When an added N atom (bonded to 2 Mo at 1.90 to 2.54 Å and 2 Hf at 2.09 to 2.16 Å; 1.7 Å into the monoclinic HfO2(010) from the electrode's outer plane) at N on O's site (1.7 Å into the monoclinic HfO2(010) from the electrode's outer plane) in a stack of sandwich of m-phase HfO₂(010) between molybdenum (110) slabs (oxygen content raised by 5.6 atoms per nm²) is calculated with LAK ΔSCF on r2SCAN geometries (remark: atoms' shifts narrowly missed their lab check; one small model of the interface; the oxide's binding energies are probably too high), the N 1s BE (vs. EF, calibrated to one measured line) is 395.76 eV.
We ran PBEsol ΔSCF on r2SCAN+rVV10 geometries on an N atom (in C5H16NSi, which has no bond to the surface; bonded to H, 2 C and Si) of reacted SiMe3(NMe2) (turned into C5H16NSi (with H from the slab, with no bond to the surface)) on GaAs(100)-(2×2), ending in As dimers with one H each (adsorbed at a surface density of 0.78 × 10¹⁴ per cm²) (remark: its lab check passed, but had no case like this; other products may be lower) and found that its binding energy Eb of the nitrogen 1s level with respect to the vacuum level of the surface without adsorbates (calibrated to one measured line) is 406.10 eV.
When a surface N atom (bonded to N and 2 Si; 0.1 Å below the adsorbate-free surface's top heavy atom; one of 2 alike) beside intact adsorbed O3 on clean β-Si₃N₄(101̄0) slab (adsorbed at a surface density of 0.76 × 10¹⁴ per cm²) is calculated with HSE06 ΔSCF on r2SCAN+rVV10 geometries (remark: its lab check passed, but had no case like this; a bond of the surface opens; less sure, as electrons probably drifted into a level that the hole pulls down), the binding energy Eb of the nitrogen 1s level with respect to the vacuum level of the surface without adsorbates (calibrated to one measured line) is 404.27 eV and the ΔBE(N 1s) vs. the substrate peak is 0.68 eV.
When an N atom (in C2H6N; bonded to 2 C, and to Ge of the surface) of the adsorbed product of the step Ti(NMe2)4 → Ti(NMe2)3* + NMe2* on bare Ge(100) slab with p(2×2) dimer buckling (adsorbed at a surface density of 0.78 × 10¹⁴ per cm²) is calculated with r2SCAN ΔSCF on r2SCAN+rVV10 geometries (remark: its lab check passed, but had no case like this; the product may have lower forms), the binding energy Eb of the nitrogen 1s level with respect to the vacuum level of the surface without adsorbates (calibrated to one measured line) is 402.58 eV.
We ran HSE06 ΔSCF on r2SCAN+rVV10 geometries on an N atom (in C4H12HfN2; bonded to 2 C and Hf, and to Hf of the surface) of the adsorbed product of the step O-H* + O-Hf(NMe2)3* → (O)2Hf(NMe2)2* + HNMe2 (earlier: Hf(NMe2)4 binds at O-H and loses NMe2 as HNMe2) on amorphous HfO₂ with a surface OH density of 6.7 nm⁻² (adsorbed at a surface density of 0.84 × 10¹⁴ per cm²) (remark: its lab check passed, but had no case like this; one small patch, and a learned potential made the glass; the product may have lower forms) and found that its binding energy Eb of the nitrogen 1s level with respect to the vacuum level of the surface without adsorbates (calibrated to one measured line) is 402.34 eV.
We ran PBEsol ΔSCF on r2SCAN geometries on an N atom (bonded to 5 Ti at 2.05 to 2.15 Å and 1 Al at 2.32 Å; bonded to the added Al; in the electrode's outer plane) at Al on Zr's site (2.4 Å into the monoclinic ZrO2(010) from the electrode's outer plane) in a stack of TiN(001)/monoclinic ZrO₂(010)/TiN(001) capacitor (remark: atoms' shifts narrowly missed their lab check; one small model of the interface; the stack has a lower, rebuilt form; includes a wider rearrangement of the stack; the stack's own moments are left out) and found that its N 1s BE (vs. EF, calibrated to one measured line) is 397.06 eV, its shift in the nitrogen 1s binding energy from its average in the interior of the electrode in the structure without the defect is -0.20 eV, its N 1s initial-state shift with respect to the average binding energy in the electrode interior of the defect-free stack is -0.27 eV and its N 1s final-state shift vs. the mean peak position in the electrode interior in the absence of the defect is 0.07 eV.
We ran HSE06 ΔSCF on r2SCAN+rVV10 geometries on an N atom (in C7H11NZr; bonded to 2 C and Zr; accepting an H bond from O) of the adsorbed product of the step O-H* + O-Zr(C5H5)(NMe2)2* → (O)2Zr(C5H5)(NMe2)* + HNMe2 (earlier: ZrCp(NMe2)3 binds at O-H and loses NMe2 as HNMe2) on hydroxylated (0001) slab of hexagonal La₂O₃ (OH coverage: 10.0 nm⁻²) (adsorbed at a surface density of 0.83 × 10¹⁴ per cm²) (remark: its lab check passed, but had no case like this; one of several forms of this termination; the surface is metastable, as it has a lower form; the product may have lower forms; a little less sure, as it converged slowly) and found that its binding energy Eb of the nitrogen 1s level with respect to the vacuum level of the surface without adsorbates (calibrated to one measured line) is 401.01 eV.
When an added N atom (bonded to 3 Pt at 1.96 to 1.98 Å and 1 Hf at 2.22 Å; 0.9 Å outside the electrode's outer plane) at interstitial N (0.9 Å outside the electrode's outer plane) in a stack of Pt/a-HfO₂/Pt junction with (111)-oriented electrodes is calculated with LAK ΔSCF on r2SCAN geometries (remark: atoms' shifts narrowly missed their lab check; one small model of the interface; the stack has a lower, rebuilt form; the oxide's binding energies are probably too high), the N 1s BE (vs. EF, calibrated to one measured line) is 397.12 eV.
We ran PBEsol ΔSCF on r2SCAN+rVV10 geometries on an N atom (bonded to H and 2 C) of intact adsorbed imidazole on hydroxylated monoclinic ZrO₂ (1̄11) facet with 4.5 μ-OH groups per nm² (adsorbed at a surface density of 0.75 × 10¹⁴ per cm²) (remark: its lab check passed, but had no case like this) and found that its binding energy Eb of the nitrogen 1s level with respect to the vacuum level of the surface without adsorbates (calibrated to one measured line) is 406.56 eV.
When an N atom (bonded to 2 H and C, and to Ir of the surface; donating 2 H bonds to O) of intact adsorbed MeNH2 on Ir(111), with a quarter layer of O in fcc hollows (2×2) (coverage 0.98 per nm²) is calculated with RPBE ΔSCF on r2SCAN+rVV10 geometries (remark: its lab check passed, but had no case like this), the N 1s binding energy (referenced to the Fermi level, calibrated to one measured line) is 399.93 eV.
We ran PBEsol ΔSCF on r2SCAN+rVV10 geometries on an N atom (in a molecule with no bond to the surface; bonded to 2 C; accepting an H bond from O) of intact adsorbed imidazole on Si(100)-(2×1) with every dimer capped by one OH and one H, the OH groups aligned on one side of the row (adsorbed at a surface density of 0.85 × 10¹⁴ per cm²) (remark: the surface is metastable, as it has a lower form) and found that its binding energy Eb of the nitrogen 1s level with respect to the vacuum level of the surface without adsorbates (calibrated to one measured line) is 404.28 eV.
When an N atom (in C8H24N4Ta; bonded to 2 C and Ta, and to Ti of the surface; one of 3 alike) of the adsorbed product of the step Ta(NMe2)5 → Ta(NMe2)4* + NMe2* on bare anatase TiO2(101) (coverage 0.86 per nm²) is calculated with PBEsol ΔSCF on r2SCAN+rVV10 geometries (remark: its lab check passed, but had no case like this; the product may have lower forms), the binding energy Eb of the nitrogen 1s level with respect to the vacuum level of the surface without adsorbates (calibrated to one measured line) is 403.79 eV.
We ran r2SCAN ΔSCF on r2SCAN+rVV10 geometries on an N atom (in C6H17N3Zr; bonded to 2 C and Zr; N-C 1.44 to 1.45 Å, N-Zr 2.04 Å; one of 2 alike) of the adsorbed product of the step O-Zr(NMe2)3* + H → O-Zr(NMe2)2(NMeCH2)* + H2 (earlier: Zr(NMe2)4 binds at O-H and loses NMe2 as HNMe2) on (101) surface of α-cristobalite SiO₂ with a single-silanol density of 4.9 nm⁻² (adsorbed at a surface density of 0.61 × 10¹⁴ per cm²) (remark: its lab check passed, but had no case like this; the product may have lower forms) and found that its binding energy Eb of the nitrogen 1s level with respect to the vacuum level of the surface without adsorbates (calibrated to one measured line) is 403.10 eV.
When an N atom (bonded to O and Co, and to 3 Mo of the surface) of intact adsorbed Co(CO)3(NO) on clean Mo(110) surface (adsorbed at a surface density of 0.89 × 10¹⁴ per cm²) is calculated with r2SCAN ΔSCF on r2SCAN+rVV10 geometries (remark: its lab check passed, but had no case like this), the N 1s binding energy (referenced to the Fermi level, calibrated to one measured line) is 398.88 eV.
We ran PBEsol ΔSCF on r2SCAN+rVV10 geometries on an N atom (bonded to H, and to 2 Si and 2 Ti of the surface) of intact adsorbed NH on bare C54-TiSi2(001) (coverage 0.64 per nm²) (remark: its lab check passed, but had no case like this; the thin slab distorts; the surface is metastable, as it has a lower form) and found that its N 1s binding energy (referenced to the Fermi level, calibrated to one measured line) is 398.77 eV.
When an N atom (bonded to 2 C and Hf; N-C 1.45 to 1.46 Å, N-Hf 2.06 Å) of intact adsorbed Hf(NEt2)4 on Ru(0001)-p(2×2)-O (θ = 1/4, hcp sites) (adsorbed at a surface density of 0.57 × 10¹⁴ per cm²) is calculated with PBEsol ΔSCF on r2SCAN+rVV10 geometries (remark: its lab check passed, but had no case like this; a charge-transfer final state, so the main line may lie higher), the N 1s binding energy (referenced to the Fermi level, calibrated to one measured line) is 397.29 eV.
When an N atom (in NH2; bonded to 2 H, and to 2 W of the surface; one of 2 alike) of the adsorbed product of the step N2H4 → NH2* + NH2* (N2H4 dissociates at its N-N bond) on clean W(110) surface (adsorbed at a surface density of 0.88 × 10¹⁴ per cm²) is calculated with PBEsol ΔSCF on r2SCAN+rVV10 geometries (remark: its lab check passed, but had no case like this; the product may have lower forms), the N 1s binding energy (referenced to the Fermi level, calibrated to one measured line) is 398.39 eV.
When an N atom (bonded to 3 Si at 1.78 to 1.80 Å; 2.8 Å from the defect's centre; 1.0 Å into the 4H-SiC from the interface at the C face (000-1) of 4H-SiC) at interstitial H (charge -1; 0.5 Å into the amorphous SiO2 from the interface at the C face (000-1) of 4H-SiC) in a stack of nitrided SiO₂/4H-SiC (polar faces) is calculated with r2SCAN ΔSCF on HSE06 geometries (remark: atoms' shifts narrowly missed their lab check; one small model of the interface; its carriers may lie in a trap of the stack's own; the H stays a proton, with its electrons on the stack's own atoms), the N 1s XPS peak position in binding energy (4H-SiC VBM at zero, calibrated to one measured peak) is 396.04 eV.
We ran r2SCAN ΔSCF on r2SCAN+rVV10 geometries on a surface N atom (bonded to 5 Ti, and to Al of the adsorbate; level with the adsorbate-free surface's top heavy atom) beside the adsorbed product of the step AlMe2Cl → AlMeCl* + Me* on bare, unpassivated (100) TiN (adsorbed at a surface density of 0.86 × 10¹⁴ per cm²) (remark: its lab check passed, but had no case like this; the program warned about the relaxation's electronic state; the product may have lower forms) and found that its N 1s binding energy (referenced to the Fermi level, calibrated to one measured line) is 397.08 eV, its ΔBE(N 1s) vs. the substrate peak is -0.13 eV, its initial-state N 1s chemical shift referenced to the substrate signal is -0.16 eV and its N 1s XPS shift due to final-state effects, measured from the substrate's own peak is 0.03 eV.
We ran HSE06 ΔSCF on an added N atom (bonded to 1 H at 1.02 Å and 2 Si at 1.71 to 1.73 Å; 0.8 Å into the Si from the interface) at a regular Si-Si bond with added NH (charge 0; 0.8 Å into the Si from the interface) in a stack of nitrided Si(001)/SiO₂ stack (remark: atoms' shifts narrowly missed their lab check; one small model of the interface) and found that its Si-VBM-referenced N 1s binding energy Eb with single-line calibration to experiment is 397.01 eV.
We ran HSE06 ΔSCF on an added N atom (bonded to 1 O at 1.47 Å, 1 Si at 1.78 Å, 1 Zn at 1.91 Å and 1 In at 2.28 Å; 0.3 Å into the amorphous InGaZnO4 from the interface) at an O vacancy with added N (charge +1; 0.3 Å into the amorphous InGaZnO4 from the interface) in a stack of amorphous InGaZnO₄ with an amorphous SiO₂ overlayer (remark: atoms' shifts narrowly missed their lab check; one small model of the interface; includes a wider rearrangement of the stack) and found that its N 1s BE vs. amorphous InGaZnO₄ VBM (calibrated to one measured line) is 396.58 eV.
When a surface N atom (bonded to 2 H and Al, and to Ti of the adsorbate; 0.1 Å above the adsorbate-free surface's top heavy atom; one of 2 alike) beside intact adsorbed TiCl4 on (NH₂ + H)/AlN(101̄0) (one Al-NH₂ bond per top Al, one N-H bond per top N) (adsorbed at a surface density of 1.08 × 10¹⁴ per cm²) is calculated with PBEsol ΔSCF on r2SCAN+rVV10 geometries (remark: its lab check passed, but had no case like this), the binding energy Eb of the nitrogen 1s level with respect to the vacuum level of the surface without adsorbates (calibrated to one measured line) is 402.45 eV and the ΔBE(N 1s) vs. the substrate peak is 1.51 eV.
When an N atom (bonded to 5 Ti at 2.04 to 2.10 Å; 2.3 Å from the defect's centre; 2.2 Å into the electrode from the electrode's outer plane) at a Ti vacancy (in the electrode's outer plane) in a stack of TiN(001)/m-HfO₂(010)/TiN(001) (+3.7 O/nm²) is calculated with LAK ΔSCF on r2SCAN geometries (remark: atoms' shifts narrowly missed their lab check; one small model of the interface; includes a wider rearrangement of the stack; atoms move off their sites), the N 1s BE (vs. EF, calibrated to one measured line) is 396.51 eV and the shift in the nitrogen 1s binding energy from its average in the interior of the electrode in the structure without the defect is -0.59 eV.
We ran PBEsol ΔSCF on r2SCAN+rVV10 geometries on an N atom (in H6NSi3; bonded to 3 Si, and to Pd of the surface) of reacted trisilylamine (split into H6NSi3 (on Pd) and 3 × H (on Pd)) on clean Pd(111) surface (adsorbed at a surface density of 0.95 × 10¹⁴ per cm²) (remark: its lab check passed, but had no case like this; other products may be lower) and found that its N 1s binding energy (referenced to the Fermi level, calibrated to one measured line) is 397.23 eV.